Computed values

Task: estimate the r²SCAN result for an In atom (neighbours O at 2.04, 2.11, 2.18, 2.21 and 2.23 Å; nearest metal Zn at 3.03 Å; 4.99 Å from the defect) at an O vacancy (charge +1; the missing O was bonded to 3 In; nearest metals In at 2.1 Å, In at 2.2 Å, In at 2.3 Å, Zn at 2.9 Å and Ga at 3.4 Å) in non-crystalline InGaZnO4 formed by cooling at 3 kelvin per picosecond (remark: a learned potential made the glass; this form is never the stable one in HSE06).
Answer: s contribution to the local spin moment in the PAW sphere 0.009 electrons, p-orbital spin population in the atom's PAW sphere 0.005 electrons and d component of the site-projected spin magnetisation (PAW sphere) 0.001 electrons